GeS2 in the amorphous state, reaction S-S + H2O → S-OH + H-S of one molecule with one S-S bond, at one 2.06 Å bond picked as typical, with the attacked S bonded to 1 S and 1 Ge, and the leaving S to 1 S and 1 Ge at an angle of 102° to the bond, before the molecule comes; r2SCAN+rVV10 (remark: a learned potential made the glass); Bader charge of the attacked S: -0.32 e; Bader charge of the leaving S: -0.32 e